Calculated properties

TaSn3S8 (P-3m1), Se substituting for S (site 4 of 4), 1 in 24 / optB88-vdW (remark: doubtful: it includes the strain energy of another functional's geometry) / substitution energy 0.38 eV
Ti4Rh5Cu (P4/mmm), Au substituting for Cu, 1 in 4 / r2SCAN / substitution energy 0.36 eV